When an extra Ir atom in amorphous Si4O5N2 (charge +1, mean over cells' lowest sites) is calculated with r2SCAN (remark: a learned potential made the glass), the electrons lost by Ir according to Bader charge analysis is 0.16 e and the total magnetic moment is 2 μB. When interstitial Ir in amorphous HfO2 (charge 0, mean over cells) is calculated with r2SCAN (remark: a learned potential made the glass), the Bader charge on the iridium (Ir) atom at the migration transition state is 0.06 e and the strain energy of the glass at the transition state of migration is 2.07 eV. When vacancy-mediated iridium diffusion in molybdenum (Mo) (Im-3m) (on Mo's site, paired with a vacancy of Mo) is calculated with r2SCAN, the Bader charge of Ir in the lowest-energy configuration is -1.34 e, the magnetic moment of the iridium atom in the minimum-energy configuration is 0 μB, the relaxation volume in the lowest-energy state is -7.8 Å^3 and the shortest Ir-Mo distance in the lowest-energy state is 2.72 Å. We ran r²SCAN on r²SCAN+rVV10 geometries on a surface Ir atom (bonded to 9 Ir, and to Cl and W of the adsorbate; 0.1 Å above the adsorbate-free surface's top heavy atom) beside the adsorbed product of the step WCl5 → WCl4* + Cl* on clean (111) surface of iridium (coverage 0.98 per nm²) (remark: the product may have lower forms) and found that its ground-state Bader charge of Ir is -0.05 e and its QTAIM charge of Ir in the presence of the core hole, including the hole's charge is -0.19 e. When an extra iridium atom in H-free silicon oxycarbide glass containing 9% C (charge +2, mean over cells' lowest sites) is calculated with r2SCAN (remark: the glass is a bond-switching model), the electrons lost by Ir according to Bader charge analysis is -0.40 e and the total magnetic moment is 1 μB. We ran r2SCAN on Ir migration by the vacancy mechanism in ZrSi2 (Cmcm) (on Si's site, paired with a vacancy of Si, axes c < a < b) and found that its QTAIM (Bader) net atomic charge of Ir at the saddle point is -1.88 e, its magnetic moment of Ir at the transition state is 0 μB, its V_rel (saddle point) is 0.3 Å^3, its shortest Ir–Si separation in the transition-state geometry is 2.31 Å and its shortest Ir–Zr separation in the transition-state geometry is 2.78 Å. When iridium diffusing interstitially in nickel disilicide (NiSi2) (Fm-3m) is calculated with r2SCAN, the Bader charge of Ir in the lowest-energy configuration is -2.28 e, the magnetic moment of the iridium atom in the minimum-energy configuration is 0 μB, the relaxation volume in the lowest-energy state is 12.4 Å^3, the shortest Ir-Si distance in the lowest-energy state is 2.42 Å and the shortest Ir-Ni distance in the lowest-energy state is 2.81 Å. We ran r2SCAN on an extra Ir atom in amorphous AlN (charge 0, mean over cells) (remark: a learned potential made the glass) and found that its Bader charge of Ir at the start of migration is -0.83 e, its total magnetisation at the starting point of the migration path is 1 μB, its distance from Ir to its nearest atom at the start of migration is 2.02 Å and its E_strain of the glass (initial state of migration) is 3.30 eV. When an extra Ir atom in amorphous WO3 (charge +3, mean over cells) is calculated with r2SCAN (remark: a learned potential made the glass; a saddle is unconfirmed), the Bader charge on the iridium (Ir) atom at the migration transition state is 1.38 e, the total magnetic moment at the transition state of migration is 1 μB, the closest-atom distance from Ir in the transition-state configuration for migration is 1.80 Å and the strain energy of the glass at the transition state of migration is 6.54 eV. We ran r2SCAN on iridium diffusing interstitially in cobalt disilicide (CoSi2) (Fm-3m) and found that its QTAIM (Bader) net atomic charge of Ir at the saddle point is -1.53 e, its magnetic moment of Ir at the transition state is 0.01 μB, its V_rel (saddle point) is 17.9 Å^3, its shortest Ir–Si separation in the transition-state geometry is 2.34 Å and its shortest Ir–Co separation in the transition-state geometry is 2.64 Å. When Ir migration by the vacancy mechanism in Ni2Si (Pnma) (on Ni's site, paired with a vacancy of Ni, axes b < a < c) is calculated with r2SCAN, the QTAIM (Bader) net atomic charge of Ir at the saddle point is -1.48 e, the magnetic moment of Ir at the transition state is 0 μB, the V_rel (saddle point) is 2.6 Å^3, the shortest Ir–Si separation in the transition-state geometry is 2.28 Å and the shortest Ir–Ni separation in the transition-state geometry is 2.57 Å. We ran r2SCAN on Ir migration by the interstitial mechanism in TaN (P-6m2) and found that its QTAIM (Bader) net atomic charge of Ir at the saddle point is -0.81 e, its magnetic moment of Ir at the transition state is 0 μB, its V_rel (saddle point) is 26.0 Å^3, its shortest Ir–N separation in the transition-state geometry is 1.98 Å and its shortest Ir–Ta separation in the transition-state geometry is 2.23 Å.